DFT results

largely disordered CdW on amorphous HfSiO4 with 4.5 O/nm² between them was studied in r2SCAN with HSE06 band edges (remark: a learned potential made the glass; doubtful), where its Schottky barrier height for holes equals 4.165 eV.
Within DFT-HSE06, tetragonal InGaSb2(001) [zincblende (100)] covered by tetragonal zinc tin antimonide (100), coincidence cell 3 (remark: not checked against measurements) is found to have an E_v(ZnSnSb2) - E_v(InGaSb2) of 0.01 eV and an E_c(ZnSnSb2) - E_c(InGaSb2) of 0.26 eV.
Within r2SCAN+rVV10, a tetragonal KInTe2(211)/cubic scandium nitride (100) stack is found to have a work per unit area to separate the interface into two free surfaces of 0.55 J/m^2, a minimum distance across the interface d_min of 2.25 Å and a dipole potential step across the interface of 0.59 eV.
Within a dielectric-dependent hybrid+SOC, the lanthanum indate–lead hafnate heterointerface (substrate: LaInO3(001)) is found to have an E_v(LaInO3) - E_v(PbHfO3) of -0.651 eV, a calculated band gap E_g of LaInO3 of 4.780 eV and a calculated band gap E_g of PbHfO3 of 3.333 eV.
the a-Mg0.6Ti0.4O1.4/gallium arsenide interface was studied in dielectric-dependent PBE0 (remark: a learned potential made the glass; this method failed its lab check), where its calculated E_g (insulator) equals 5.850 eV.
In experiments on the interface of HfSiO4 with Ga2O3, the valence band offset is 0.02 eV (Ga2O3's edge is the higher, single crystal, HfSiO4 by ALD, XPS Kraut method) and the conduction band offset is 2.38 eV (HfSiO4's edge is the higher, single crystal, HfSiO4 by ALD, XPS Kraut method). Within r2SCAN+rVV10 with HSE06 band edges, monoclinic gallium oxide (100) covered by tetragonal hafnium silicate (110) is found to have an E_v(HfSiO4) - E_v(Ga2O3) of -1.54 eV and an E_c(HfSiO4) - E_c(Ga2O3) of 1.58 eV.
crystalline tungsten in contact with a-HfSiO4, with 2 interfacial O atoms per nm² was studied in r2SCAN with HSE06 band edges (remark: a learned potential made the glass; doubtful), where its Schottky barrier height for holes equals 4.162 eV.
cubic titanium carbide (100) on top of cubic indium arsenide (100) was studied in r2SCAN+rVV10 with HSE06 band edges (remark: this method failed a lab check: a barrier's change between two metals on one substrate), where its Schottky barrier height for electrons equals -0.57 eV and its Schottky barrier height for holes equals 0.86 eV.
Within HSE06+SOC, Si0.9375Sn0.0625/Si0.5625Ge0.4375 on Si(001) is found to have an E_c(Si0.5625Ge0.4375) - E_c(Si0.9375Sn0.0625) of 0.172 eV, an E_v(Si0.9375Sn0.0625) - E_v(Si0.5625Ge0.4375) of -0.201 eV, a calculated band gap E_g of Si0.9375Sn0.0625 of 0.846 eV and a calculated band gap E_g of Si0.5625Ge0.4375 of 0.816 eV.
Within r2SCAN+rVV10, R-3m Ti8C5(0001) on P21/c Ca3WO6(001) (remark: this method failed a lab check: work of separation) is found to have a work per unit area to separate the interface into two free surfaces of 3.08 J/m^2.
Within r2SCAN+rVV10, a cubic TbZn(100)/orthorhombic Sr3Sn2O7(100) stack (remark: this method failed a lab check: work of separation) is found to have a work per unit area to separate the interface into two free surfaces of 1.48 J/m^2.
Within r2SCAN+rVV10, niobium(110)/zirconium silicate (100) (remark: this method failed its lab check) is found to have a reversible work per unit area to separate the interface into two free surfaces of 1.71 J/m^2, a W_adh (upper limit 2 × metal surface energy) of 1.71 J/m^2 and a contact angle of 108 degrees.
Within DFT-r2SCAN, the YCu2–gallium nitride (0001) interface is found to have an areal energy density of the interface of 0.06 J/m^2.
titanium trialuminide in contact with a-HfO2 was studied in DFT-r2SCAN (remark: a learned potential made the glass), where its separated-electrode WF equals 4.070 eV and its work of separation with slabs frozen at the interface geometry equals 2.187 J/m^2.
Al3W in contact with a-Al2O3 was studied in r2SCAN with HSE06 band edges (remark: a learned potential made the glass; doubtful), where its Schottky barrier height for holes equals 4.553 eV.
a dilute alloy of Ca in Ag was studied in DFT-r2SCAN, where its composition dependence of the stacking fault energy ∂γ_SFE/∂c equals -1.372 mJ/m² per at.%, its solute-free stacking fault energy equals 18.212 mJ/m² and its volume misfit of the solute atom equals 10.426 Å^3.
Within r2SCAN+rVV10, Ag(111) on Y2Si2O7(110) (thortveitite structure) (remark: this method failed a lab check: a work of adhesion's change between two substrates) is found to have a reversible work per unit area to separate the interface into two free surfaces of 0.70 J/m^2, a W_adh (upper limit 2 × metal surface energy) of 0.70 J/m^2 and a contact angle of 116 degrees.
a cubic barium fluoride (110)/cubic DyNiSb(110) stack was studied in r2SCAN+rVV10, where its work per unit area to separate the interface into two free surfaces equals 1.09 J/m^2, its minimum distance across the interface d_min equals 2.17 Å and its dipole potential step across the interface equals -1.38 eV.
Within DFT-r2SCAN, Bi in place of Si at the interface of CoSi2(111) on Si(111), type B (0.65×10¹⁴ per cm²) (remark: an idealized interface; this method failed its lab check) is found to have a ΔΦ_Bn (doped − undoped) of -0.07 eV.
cobalt aluminide (110)/dinickel silicide (100) was studied in r2SCAN+rVV10, where its reversible work per unit area to separate the interface into two free surfaces equals 3.72 J/m^2, its W_adh (upper limit 2 × metal surface energy) equals 3.72 J/m^2, its contact angle equals 67 degrees and its interfacial spacing d equals 1.72 Å.
Within r2SCAN+rVV10 with HSE06 band edges, Fd-3m MgAl2O4(110) on Cmce P(010) is found to have an E_v(MgAl2O4) - E_v(P) of -2.87 eV and an E_c(MgAl2O4) - E_c(P) of 4.01 eV.
Within HSE06+SOC, the Ga0.75Al0.25As–germanium heterointerface (substrate: GaAs(110)) (remark: this method failed a lab check: barrier for electrons) is found to have an E_c(Ge) - E_c(Ga0.75Al0.25As) of -0.177 eV.
Within DFT-r2SCAN, the HfNi2Ga–3C-SiC(100) interface is found to have an areal energy density of the interface of 1.08 J/m^2.
Within r2SCAN+rVV10 with HSE06 band edges, P63/mmc BaNiO3(11-20) on Pn-3m SiC2N4(100) is found to have an E_v(BaNiO3) - E_v(SiC2N4) of 0.22 eV and an E_c(BaNiO3) - E_c(SiC2N4) of -2.14 eV.
crystalline V3YN4 in contact with a-HfO2, with 7 interfacial O atoms per nm² was studied in r2SCAN with HSE06 band edges (remark: a learned potential made the glass; doubtful), where its Schottky barrier height for holes equals 4.101 eV.
As substituting for Si at the Si(110)/SiO2 interface (abrupt model) (1.59×10¹⁴ per cm²) was studied in DFT-HSE06 (remark: a nearly equal site gives another shift; energies inside the oxide are probably several eV too high; an idealized interface; this method failed its lab check), where its energy on the substitutional site in the interior of Si relative to the main interface site equals -0.03 eV, its dopant energy on the Si lattice site in the second Si atomic layer from the interface, relative to the primary interface site equals 0.00 eV and its relative energy (Si site in bulk-like SiO2 vs. main interface site) equals 6.16 eV.
yttrium(0001)/molybdenum mononitride (10−11) was studied in r2SCAN+rVV10, where its interfacial spacing d equals 1.74 Å.
a hexagonal Y5Si3(0001)/trigonal dititanium oxide (0001) stack was studied in r2SCAN+rVV10, where its work per unit area to separate the interface into two free surfaces equals 3.09 J/m^2, its minimum distance across the interface d_min equals 2.60 Å and its CPD equals -0.85 eV.
silver(111)/disilicon dinitride oxide (110) was studied in r2SCAN+rVV10 with HSE06 band edges, where its Schottky barrier height for electrons equals 4.24 eV.
Within r2SCAN+rVV10, P-3m1 Sc2C(01-11) on P21/c HfO2(11-1) is found to have a minimum distance across the interface d_min of 2.12 Å and a dipole potential step across the interface of -0.60 eV.
an orthorhombic AlInN2(010) [wurtzite (10-10)]/orthorhombic magnesium dititanate (110) stack was studied in r2SCAN+rVV10, where its work per unit area to separate the interface into two free surfaces equals 2.19 J/m^2, its minimum distance across the interface d_min equals 2.03 Å and its dipole potential step across the interface equals -0.29 eV.
Within r2SCAN+rVV10 with HSE06 band edges, a hafnium nitride (100) contact to ML platinum ditelluride (remark: the sheet didn't stay whole; this method failed a lab check: a barrier's change between two contacts, against spectra) is found to have a Schottky barrier height for electrons of 0.712 eV and a Schottky barrier height for holes of -0.061 eV.